First-principles data

hexagonal perovskite rubidium magnesium hydride, temperature: 300
functional: Boltzmann equation in r2SCAN
smallest principal value of the lattice thermal conductivity tensor at room temperature calculated with the r²SCAN functional: 6.72 W m⁻¹ K⁻¹
ratio of the largest to the smallest principal lattice thermal conductivity at room temperature calculated with r2SCAN: 1
average frequency-normalised phonon broadening at room temperature at the r2SCAN level: 2.7 %
fraction of the phonon thermal conductivity carried by interband tunneling at room temperature (r2SCAN BTE): 4.00 %